DFT results

Formula & Theory & Remark & Result \\
\hline
tetragonal Y$_{2}$BiO$_{2}$(001) on top of tetragonal CoPt(001) & r²SCAN+rVV10 & - & separation work 3.78 J/m²; shortest nearest-neighbor distance across the interface 3.10 angstrom; contact potential difference Φ(Y$_{2}$BiO$_{2}$) − Φ(CoPt) -1.13 eV \\
Ti(0001)/ilmenite-type ZnTiO$_{3}$(10$\bar{1}$4) & r²SCAN+rVV10 & this method failed its lab check & ideal work of separation (W$_{sep}$) 3.55 J/m²; effective work of adhesion min(W$_{sep}$, 2γ_metal) 3.55 J/m²; wetting angle 62 deg \\
hexagonal CdSe(10$\bar{1}$0) on top of monoclinic Y$_{2}$SiO$_{5}$(10$\bar{1}$) & r²SCAN+rVV10 & - & separation work 0.65 J/m²; shortest nearest-neighbor distance across the interface 2.22 angstrom; interfacial dipole shift 0.42 eV \\
Pnma YScO3(110) on R-3 MgPdF6(01-12) & r²SCAN+rVV10 & - & separation work 1.59 J/m²; shortest nearest-neighbor distance across the interface 1.97 angstrom; interfacial dipole shift -2.77 eV \\
cubic ZrN(100) on top of tetragonal ZrS(001) & r²SCAN+rVV10 & - & separation work 1.04 J/m²; shortest nearest-neighbor distance across the interface 2.77 angstrom; contact potential difference Φ(ZrN) − Φ(ZrS) -1.28 eV \\
Fd-3m Gd2Sn2O7(110) on F-43m ErNiSb(110) & r²SCAN+rVV10 & - & separation work 1.83 J/m²; shortest nearest-neighbor distance across the interface 2.10 angstrom; interfacial dipole shift -0.30 eV \\
cubic ScAl$_{3}$(100) on top of tetragonal BaSrTi$_{2}$O$_{6}$(110) [perovskite (100)] & r²SCAN+rVV10 & this method failed a lab check: work of separation & separation work 2.53 J/m² \\
P21/m HfSe3(001) on P21/c SrNb2O6(010) & r²SCAN+rVV10 & - & separation work 0.35 J/m²; shortest nearest-neighbor distance across the interface 3.09 angstrom; interfacial dipole shift -0.09 eV \\
cubic Nb$_{3}$Pt(100) on top of cubic Y$_{3}$Al$_{5}$O$_{12}$(100) & r²SCAN+rVV10 & this method failed a lab check: work of separation & separation work 2.31 J/m² \\
cubic PtSn$_{2}$(110) on top of orthorhombic ZrSi$_{2}$(010) & r²SCAN+rVV10 & - & separation work 2.23 J/m²; shortest nearest-neighbor distance across the interface 2.73 angstrom; contact potential difference Φ(PtSn$_{2}$) − Φ(ZrSi$_{2}$) 1.15 eV \\
cubic ZnTe(110) on top of tetragonal BaZrN$_{2}$(001) & r²SCAN+rVV10 & - & separation work 0.29 J/m²; shortest nearest-neighbor distance across the interface 3.54 angstrom; interfacial dipole shift 0.82 eV \\
cubic BaZrO$_{3}$(100) on top of cubic InSb(100) & r²SCAN+rVV10 & - & separation work 0.71 J/m²; shortest nearest-neighbor distance across the interface 2.31 angstrom; interfacial dipole shift -1.46 eV \\
Ag(001)/spinel-type MgAl$_{2}$O$_{4}$(001) & r²SCAN+rVV10 & this method failed a lab check: a work of adhesion's change between two substrates & ideal work of separation (W$_{sep}$) 0.81 J/m²; effective work of adhesion min(W$_{sep}$, 2γ_metal) 0.81 J/m²; wetting angle 112 deg \\
P63/mcm Ti5Si3(10-10) on F-43m TiPtSn(110) & r²SCAN+rVV10 & this method failed a lab check: work of separation & separation work 3.55 J/m² \\
cubic YPt$_{3}$(110) on top of orthorhombic ThS$_{2}$(011) & r²SCAN+rVV10 & this method failed a lab check: work of separation & separation work 2.36 J/m² \\
orthorhombic CrB(010) on top of hexagonal WB$_{2}$(10$\bar{1}$2) & r²SCAN+rVV10 & - & separation work 4.66 J/m²; shortest nearest-neighbor distance across the interface 2.10 angstrom; contact potential difference Φ(CrB) − Φ(WB$_{2}$) -0.69 eV \\
cubic ScS(100) on top of orthorhombic Ni$_{2}$Si(001) & r²SCAN+rVV10 & - & separation work 2.19 J/m²; shortest nearest-neighbor distance across the interface 2.17 angstrom; contact potential difference Φ(ScS) − Φ(Ni$_{2}$Si) -2.00 eV \\
cubic ScRh$_{3}$(110) on top of rhombohedral LaAlO$_{3}$(10$\bar{1}$4) & r²SCAN+rVV10 & this method failed a lab check: work of separation & separation work 2.06 J/m² \\
bilayer of CrTe$_{2}$ & r²SCAN+rVV10 & this method failed a lab check: work of separation & interfacial work of separation 0.509 J/m² \\
cubic Mo$_{3}$Ga(111) on top of hexagonal Ho(0001) & r²SCAN+rVV10 & - & separation work 3.77 J/m²; shortest nearest-neighbor distance across the interface 2.95 angstrom; contact potential difference Φ(Mo$_{3}$Ga) − Φ(Ho) 0.69 eV \\
tetragonal BaTe$_{3}$(001) on top of orthorhombic La$_{2}$TiO$_{5}$(010) & r²SCAN+rVV10 & - & separation work 0.28 J/m²; shortest nearest-neighbor distance across the interface 3.18 angstrom; interfacial dipole shift 0.51 eV \\
tetragonal AlInAs$_{2}$(100) [zincblende (110)] on top of tetragonal FeGa$_{3}$(001) & r²SCAN+rVV10 & - & separation work 1.62 J/m²; shortest nearest-neighbor distance across the interface 2.42 angstrom; interfacial dipole shift 0.43 eV \\
Y(0001) on ZrO2(001) (tetragonal zirconia structure) & r²SCAN+rVV10 & this method failed its lab check & ideal work of separation (W$_{sep}$) 2.27 J/m²; effective work of adhesion min(W$_{sep}$, 2γ_metal) 2.27 J/m²; wetting angle 28 deg \\
cubic LaNi$_{2}$(100) on top of orthorhombic Nb$_{5}$B$_{6}$(010) & r²SCAN+rVV10 & - & separation work 3.73 J/m²; shortest nearest-neighbor distance across the interface 2.13 angstrom; contact potential difference Φ(LaNi$_{2}$) − Φ(Nb$_{5}$B$_{6}$) -1.05 eV \\
Cu(001) on Si-ended Mo5Si3(110) (W5Si3 structure) & r²SCAN+rVV10 & - & ideal work of separation (W$_{sep}$) 3.19 J/m²; effective work of adhesion min(W$_{sep}$, 2γ_metal) 3.19 J/m²; wetting angle 54 deg; film–substrate separation 1.38 angstrom \\
monoclinic CuAl(001) on top of tetragonal Bi$_{2}$O$_{2}$Se(103) & r²SCAN+rVV10 & this method failed a lab check: work of separation & separation work 1.46 J/m² \\
cubic MgO(100) on top of cubic Bi$_{4}$Ge$_{3}$O$_{12}$(110) & r²SCAN+rVV10 & - & separation work 0.92 J/m²; shortest nearest-neighbor distance across the interface 1.85 angstrom; interfacial dipole shift -1.23 eV \\
tetragonal CoPt(100) on top of rhombohedral KTbS$_{2}$(10$\bar{1}$1) & r²SCAN+rVV10 & this method failed a lab check: work of separation & separation work 1.36 J/m² \\
hexagonal TaB$_{2}$(10$\bar{1}$2) on top of tetragonal Bi$_{2}$O$_{2}$Se(101) & r²SCAN+rVV10 & this method failed a lab check: work of separation & separation work 2.50 J/m² \\
cubic Rh(111) on top of cubic DyH$_{2}$(111) & r²SCAN+rVV10 & - & separation work 3.36 J/m²; shortest nearest-neighbor distance across the interface 1.69 angstrom; contact potential difference Φ(Rh) − Φ(DyH$_{2}$) 2.26 eV \\
cubic CdTe(110) on top of monoclinic Bi$_{2}$In$_{4}$S$_{9}$(001) & r²SCAN+rVV10 & - & separation work 0.34 J/m²; shortest nearest-neighbor distance across the interface 2.65 angstrom; interfacial dipole shift 0.17 eV \\
cubic PbTe(110) on top of orthorhombic Ag$_{2}$O$_{3}$(110) & r²SCAN+rVV10 & - & separation work 2.57 J/m²; shortest nearest-neighbor distance across the interface 1.92 angstrom; interfacial dipole shift -1.74 eV \\